Simulation summary

With GGA-PBEsol, we obtain for the band of the bend of OH bonded to Hf and Si (the lower in wavenumber of 2 such; one mode per cell) at the reacting site before the step (O)2HfCl2* + H2O → (O)2HfCl(OH)* + HCl (earlier: HfCl4 binds at O-H and loses Cl as HCl, then the grafted group loses Cl as HCl to another O-H) on amorphous SiO2 with 4.1 OH per nm² (1.5 nm² cell) (remark: not checked against measurements; one small patch, and a learned potential made the glass; less sure, as it couples to atoms that were held) an infrared intensity (per cell, field normal to the surface) of 10 km/mol.

With GGA-PBEsol, we obtain for the band of the antisymmetric deformation of SiH3 bonded to Si (2 modes per cell) at the reacting site after the step Si2H6(g) → SiH3* + SiH3* (at the two atoms of one dimer (bare Si and bare C)) on otherwise H-covered Si(001)-2×1 (2.4 nm² cell) (remark: not checked against measurements; the product may have lower forms) an infrared intensity (per cell, field normal to the surface) of 3.3 km/mol.

With GGA-PBEsol, we obtain for the band of the N-H stretch of hydrogen-bonded NH2 bonded to Hf and Si (one mode per cell) at the reacting site before the step N-H* + N-HfCl3* → (N)2HfCl2* + HCl (earlier: HfCl4 binds at N-H and loses Cl as HCl) on β-Si₃N₄(0001) with NH₂ and NH coverages of 6.0 and 6.0 nm⁻² (1.5 nm² surface cell) (remark: not checked against measurements) an infrared intensity (per cell, field normal to the surface) of 42 km/mol.

With GGA-PBEsol, we obtain for the band of the antisymmetric deformation of CH3 bonded to three Mo (the higher in wavenumber of 2 such; one mode per cell) at the reacting site after the step NMe2* → NMe* + CH3* (earlier: NMe2 is adsorbed alone) on clean Mo(110) (1.1 nm² surface cell) (remark: not checked against measurements; the product may have lower forms) an infrared intensity (per cell, field normal to the surface) of 0.1 km/mol.